DFT results

unsupported ML h-BN, one impact of a neutral 50 eV Ar atom, incident at 75° from the normal, on a line that passes 1.94 Å from N at the top and 1.56 Å from B at the top, slab at 0 K / r²SCAN molecular dynamics (remark: not checked against measurements; one trajectory, not a mean) / kinetic energy of the reflected Ar 45.72 eV / share of its energy that the reflected Ar keeps 91.4 % / exit angle of the reflected Ar (from the normal) 76 degrees / scattering angle of the reflected Ar (from its incident direction) 29 degrees
bare wurtzite ZnO(10-10), ordered monolayer of the carboxylic acid C13H10O2 (R-COOH → RCOO* + H*, R = biphenyl-4-yl, H* on a surface anion), 2.98 molecules per nm², 1 per cell / rev-vdW-DF2 (remark: not checked against measurements) / reaction energy per molecule (from the uncoated surface and the gas, negative if favourable) -2.97 eV / reaction energy per area (from the uncoated surface and the gas, negative if favourable) -8.8 eV/nm²
zinc-blende Ge<sub>0.5</sub>Si<sub>0.5</sub> in F-43m, #216, Fe<sub>i</sub>, ordered model, charge +1, 3 unpaired electrons, no free-carrier scattering, 1e20 defects/cm³ / r²SCAN + T-matrix and Boltzmann transport (remark: this method missed its lab check on dopants that give free carriers; leaves out scattering by the defect's spin or reorientation; rough, as its electronic state depends on the k-points; the real, disordered material conducts heat much less well) / lattice thermal conductivity at 300 K (free paths limited by boundaries to 20 nm) 8.16 W/(m K) / lattice thermal conductivity at 300 K (free paths limited by boundaries to 100 nm) 17.2 W/(m K) / lattice thermal conductivity at 300 K (free paths limited by boundaries to 1000 nm) 31.3 W/(m K)
H_i near the SiO<sub>2</sub>/Al<sub>0.25</sub>Ga<sub>0.75</sub>N interface, both polar faces of Al<sub>0.25</sub>Ga<sub>0.75</sub>N, 2.4 Å into the amorphous SiO2 from interface 2, the N face, (000-1), of Al0.25Ga0.75N against SiO2, bonded to 1 O at charge +1, bonded to 1 Ga at charge -1, Fermi level at the VBM of Al0.25Ga0.75N, against H2 molecules / HISS (remark: one site in one model; not checked against measurements) / formation energy (charge +1) -3.20 eV
perovskite-structured KTaO<sub>3</sub>, (111) film at +2% biaxial strain, space group Cm, pseudocubic axes a ≤ b ≤ c, single domain at 0 K and fixed strain / r²SCAN+rVV10 with PBEsol's Born charges and ε∞ (remark: this method missed its lab check; functionals disagree on how polar it is; seems to include a switch that may be irreversible; the cell is polar, so this may be a frozen ferroelectric's response; r2SCAN+rVV10 missed a lab check of how strain shifts anatase's soft mode; the soft mode is very sensitive to the pseudopotentials) / polarization induced by 1 MV/cm (normal to the film, in the softer sense) 24.48 μC/cm² / energy density stored at 1 MV/cm (normal to the film, in the softer sense) 7.43 J/cm³
amorphous Ga-Zn-O with Ga:Zn = 1:1, Zn atom (bonded to 4 O; 3.40 Å from the defect) at an O vacancy (charge 0; the missing O was bonded to 2 Ga and 1 Zn; nearest metals Zn at 1.4 Å, Ga at 1.7 Å, Ga at 3.0 Å, Ga at 3.1 Å and Ga at 3.4 Å) / LAK on r²SCAN geometries (remark: such values missed their lab check; a learned potential made the glass) / quadrupole coupling C_Q of ⁶⁷Zn -20.2 MHz
amorphous SiO<sub>2</sub> surface with an OH density of 4.1 nm⁻², reaction O-H* + O-Sb(OEt)2* → (O)2Sb(OEt)* + EtOH (later ligand exchange; following O-H* + Sb(OEt)3 → O-Sb(OEt)2* + EtOH; the grafted Sb is bonded to one O of the surface), 1.45 nm² cell / transition-state theory on ωB97M-V//r²SCAN+rVV10 (remark: r2SCAN+rVV10 missed its lab check on barriers; one patch of a glass that a learned potential made) / log10 of the rate constant of crossing the barrier in s⁻¹ (100 °C) 2.7 / log10 of the rate constant of crossing the barrier in s⁻¹ (200 °C) 4.8 / log10 of the rate constant of crossing the barrier in s⁻¹ (300 °C) 6.1 / log10 of the rate constant of crossing the barrier in s⁻¹ (400 °C) 7.1
elementary step SiCl<sub>3</sub>N(CH<sub>3</sub>)<sub>2</sub>* → N(CH<sub>3</sub>)<sub>2</sub>* + SiCl<sub>3</sub>* over Mo/Si-terminated MoSi<sub>2</sub>(110) (tetragonal phase) / harmonic transition-state theory on RPBE//rev-vdW-DF2 (remark: only an estimate, as no saddle converged) / log10 of the backward rate constant in s⁻¹ (300 °C, per site at unit coverages) 2.7 / log10 of the reaction probability per collision from the gas (300 °C) -12.7
InAl7N8 in Cm, Re on Al's site, an ordered alloy, on the 4b site with 4 N neighbours at a mean 1.90 Å / hybrid DFT (HSE06) / distance from the Re atom to its nearest neighbour, N (charge +1) 1.93 Å / displacement of the Re atom from the lattice site (charge +1) 0.24 Å / distance from the Re atom to its nearest neighbour, N (charge 0) 2.00 Å / displacement of the Re atom from the lattice site (charge 0) 0.34 Å / distance from the Re atom to its nearest neighbour, N (charge -1) 2.09 Å / displacement of the Re atom from the lattice site (charge -1) 0.21 Å
2nd intermediate of Zr-O scission in ZrO<sub>2</sub> wet etching (etchant H<sub>3</sub>PO<sub>4</sub>, water solvent, cluster model Zr(OH)<sub>3</sub>-OZr(OH)<sub>3</sub>), 1 further explicit water, etchant at 1 mol/L, a path on which the metal first binds the new group; at this point: with the bond whole and a new group other than water on the metal / ωB97M-V/SMD//B3LYP-D4 / Zr-O Wiberg bond order (bond to the leaving group) 0.36 / intrinsic atomic orbital charge on the central Zr 1.78 e / intrinsic atomic orbital charge on the leaving O -0.81 e
monoclinic Ga<sub>2</sub>O<sub>3</sub>, Mg<sub>Ga</sub>, charge -1, at a 6-fold site of Ga, Cs symmetry / HSE06 at r²SCAN's lattice / mean distance from Mg to 3 O neighbours (for the defect's Mg) 2.014 Å
OH-terminated amorphous Ta<sub>2</sub>O<sub>5</sub> (4.7 OH nm⁻²), O atom (in C3H7AlO; bonded to C and Al) of the adsorbed product of the step O-H* + O-AlMe(OiPr)* → (O)2Al(OiPr)* + CH4 (earlier: AlMe2(OiPr) monomer binds at O-H and loses Me as CH4), coverage 0.79 per nm² / r²SCAN ΔSCF on r²SCAN+rVV10 geometries (remark: its lab check passed, but had no case like this; one small patch, and a learned potential made the glass; the surface is metastable, as it has a lower form; the product may have lower forms) / core-level O 1s binding energy (from the vacuum level of the adsorbate-free surface, calibrated to one measured line) 536.10 eV / core-level O 1s binding-energy shift (relative to the substrate's own line) 0.87 eV / initial-state part of the O 1s shift (relative to the substrate's own line) -0.67 eV / final-state (screening) part of the O 1s shift (relative to the substrate's own line) 1.54 eV
the reactant complex of the gas-phase abstraction RhH(CO)4 + F → Rh(CO)4 + HF, doublet / ωB97X-D3(BJ) / entropy at 298 K and 1 bar relative to the separated reactants -73.2 J/(mol K) / Rh-F distance (additional bond between the two reactants) 2.01 Å / Rh-F Mayer bond order (additional bond between the two reactants) 0.61 / total Hirshfeld charge on the first reactant's atoms 0.43 e / net spin population on the first reactant's atoms 0.95
amorphous Ga-Zn-O with Ga:Zn = 5:1, O atom (bonded to 3 Ga; 3.54 Å from the defect) at an O vacancy with one H 2.1 Å away (charge -1; as H on metal; the missing O was bonded to 3 Ga; the metals nearest to the vacant site are Ga at 1.5 Å, Ga at 1.6 Å, Ga at 2.1 Å, Ga at 3.2 Å and Zn at 3.3 Å) / DFT (r2SCAN) (remark: such values missed their lab check; a learned potential made the glass; metals trap two of the electrons) / quadrupole coupling C_Q of ¹⁷O 5.56 MHz / field-gradient asymmetry η 0.45
reaction Co(iPr-dad)2* → Co(CH3CH(CH3)NCHCNCH(CH3)CH3)(iPr-dad)* + H* on Co/Si-terminated CoSi2(110), iPr-dad: 1,4-diisopropyl-1,4-diazabutadiene / harmonic transition-state theory on RPBE//rev-vdW-DF2 (remark: the reactant is unbound in this method, so this means little) / log10 of the forward rate constant in s⁻¹ (200 °C) 1.5 / log10 of the forward rate constant in s⁻¹ (300 °C) 3.3 / log10 of the forward rate constant in s⁻¹ (400 °C) 4.6
wurtzite AlN in P63mc, Ca on Al's site next to Sc on Al's site, charge 0, spin 1/2, about C1 symmetry, nucleus: Ca with 4 N at 2.18 to 2.23 Å, part of the defect, 2.23 Å from the atom with the most spin / PBEsol on HSE06 geometries / quadrupole coupling eQVzz/h of ⁴³Ca -3.52 MHz / net spin on the atom (in its Voronoi cell) 0.046 electrons
the reaction Rh(C2H4)2(Cp)* → Rh(C2H4)(Cp)* + C2H4* on Rh(211) precovered with 11.2 H per nm², 1.78 nm² cell / harmonic transition-state theory on optB88-vdW//rev-vdW-DF2 (remark: the same calculation in rev-vdW-DF2 missed its lab check on clean surfaces' barriers; an adsorbate's ring lies on the surface, and has nearly left its metal; an adsorbed state may be short-lived; may be too fast, as any rise to the separated fragments isn't counted; further bonds break past the saddle) / log10 of the forward rate constant in s⁻¹ (200 °C) 12.8 / log10 of the forward rate constant in s⁻¹ (300 °C) 12.8 / log10 of the forward rate constant in s⁻¹ (400 °C) 12.8
Nb<sub>4</sub>N<sub>3</sub> in I4/mmm, #139, interstitial Ta (Ta<sub>i</sub>) diffusion / DFT (r2SCAN) / Bader charge of Ta (in the lowest state) 1.34 e / magnetic moment of Ta (in the lowest state) 0 μB / relaxation volume (in the lowest state) 20.2 Å³ / shortest Ta-N distance (in the lowest state) 2.12 Å
θ-Al<sub>2</sub>O<sub>3</sub>, interstitial Mo (Mo<sub>i</sub>) diffusion, path: the lowest for long-range travel along one line, charge +2 / hybrid DFT (HSE06) (remark: a rival form or path lies close; the supercell may bias an open shell's anisotropy; not checked against measurements) / lowest principal value of the saddle's elastic dipole less the ground state's orientation average (positive if it expands the crystal) -28.3 eV / middle principal value of the saddle's elastic dipole less the ground state's orientation average (positive if it expands the crystal) 7.2 eV / highest principal value of the saddle's elastic dipole less the ground state's orientation average (positive if it expands the crystal) 24.8 eV
monoclinic ZrO<sub>2</sub>, nearest-neighbor Ga<sub>Zr</sub>–V<sub>O</sub> pair, charge 0, spin 1/2, on the O site with 3 Zr at a mean 2.09 Å, about C1 symmetry, nucleus: Ga with 5 O at 1.91 to 2.10 Å, part of the defect, 4.29 Å from the atom with the most spin / r²SCAN on HSE06 geometries (remark: this charge is never the stable one; the isotropic part lacks core polarization; in a test radical the isotropic part was over 25% off the all-electron value) / isotropic ⁶⁹Ga hyperfine coupling a 521 MHz / axial ⁶⁹Ga hyperfine coupling b (A∥ = a + 2b) 12.0 MHz
substitutional Y replacing Hf at the monoclinic HfO<sub>2</sub> (011) twin boundary, substituting for Hf 2.3 Å from the boundary plane, charge -1, one solute atom per 1.13 nm² / DFT (r2SCAN) (remark: not checked against measurements; no finite-size charge correction; the two grains differ in potential) / segregation energy from a substitutional site in bulk HfO2 (negative if bound) -0.52 eV
InGaZnO<sub>4</sub> in P2/m, #10, nearest-neighbor Zn<sub>Ga</sub>–V<sub>Ga</sub> pair, with its cations ordered, net spin 1 μB at charge -1 and 0 μB at charge -2 / DD-r²SCAN (remark: one charge is never the lowest (negative U); the spin is unsure; the pair isn't bound at some charges; such values missed their lab check) / relaxation energy (charge -1, from the geometry of charge -2) 1.69 eV / relaxation energy (charge -2, from the geometry of charge -1) 1.64 eV
AlHI adsorbed on Al-terminated D023-ZrAl3(110) / RPBE//rev-vdW-DF2 (remark: the same calculation in rev-vdW-DF2 missed its lab check) / formation energy (against Al(s) and HI(g)) -1.55 eV
MgZn3Se4 in P-43m, Au on Mg's site, an ordered alloy / DFT (r2SCAN) / Bader charge of the Au atom (defect charge -1) -0.01 e
decomposition of chemisorbed or physisorbed CH<sub>2</sub>C to surface-bound CHC and H on Al/Ru-terminated RuAl(110) / rev-vdW-DF2 / C-H distance in the transition state (breaking bond) 1.54 Å / magnitude of the transition state's imaginary frequency (rigid slab) 788 cm-1 / net Bader charge on the adsorbate in the transition state -0.67 e / zero-point correction to the forward barrier -0.15 eV
Co in P63/mmc, free-standing 0.79 nm thick (0001) film, 4 atomic layers, with 9.6 Cl atoms/nm² adsorbed in an ordered layer on the top face / RPBE on rescaled PBEsol geometries (remark: a lower magnetic state may have been missed) / density of states at the Fermi level (per atom of the conductor) 0.982 states/(eV atom)
decomposition of chemisorbed or physisorbed HfI<sub>2</sub> to surface-bound HfI and I on Hf/N-terminated HfN(100) / RPBE//rev-vdW-DF2 (remark: the saddle has no imaginary mode on a rigid slab) / activation barrier from the adsorbed reactant 0.77 eV
fragmentation of surface-bound MoP(PF<sub>3</sub>) into surface-bound MoP and PF<sub>3</sub> on the (001) face of beta-Mo<sub>2</sub>N terminated by molybdenum and nitrogen / RPBE//rev-vdW-DF2 (remark: an earlier saddle may be higher; further bonds break past the saddle) / activation barrier from the adsorbed reactant 0.60 eV
O/Ag(111) with 20.8 O atoms nm⁻² adsorbed on the originally clean surface, 0.86 nm² cell / rev-vdW-DF2//r²SCAN+rVV10 (remark: a rebuilt layer, which a real surface needn't reach; r2SCAN+rVV10 missed its lab check on level shifts; the slab may be too thin) / work function 5.29 eV / change in work function from the unmodified surface 0.55 eV
additional gallium atom in the amorphous Cu<sub>50</sub>Ta<sub>50</sub> matrix, relaxed from the largest voids, mean over sites / PBEsol on r²SCAN geometries (remark: the same calculation in r2SCAN missed its lab check; a learned potential made the glass; single hops understate the barrier to diffusion) / barrier of the easiest single hop 0.87 eV
the gas-phase addition MoOCl3 + Si2H6 → Mo(SiH3O)(SiH3)Cl3 / PW6B95-D3(BJ)//ωB97X-D3(BJ) (ωB97X-V for some structures) (remark: not checked against measurements) / activation enthalpy at 298 K (from separated reactants, doublet path) 62.4 kJ/mol
β-Ga2O3 (C2/m) with As on 1.67% of the Ga sites (6.3×10²⁰ cm⁻³), periodic array of neutral dopants, site beside 6 O, at the undoped r2SCAN lattice, site symmetry m, no spin-orbit coupling / TASK on r²SCAN geometries (remark: not checked against measurements; another form is close in energy, and other methods may prefer it) / computed mean energy of the impurity band in the gap (above the valence band edge) 1.81 eV / computed bottom of the impurity band in the gap (above the valence band edge) 1.77 eV / computed top of the impurity band in the gap (above the valence band edge) 1.82 eV / filling of the impurity band in the gap 100 % / share on As of the impurity band in the gap 29 % / share on As's neighbors of the impurity band in the gap 59 %